DFT results

compound  symmetry  theory  net spin moment [μB/atom]
Ru2ZnSn  No. 225  r2SCAN  0.11
CaTi11O20  No. 2  r2SCAN+U  0.00
YPdF6  No. 2  r2SCAN  0.00
Ba2SrRhO6  No. 225  r2SCAN  0.00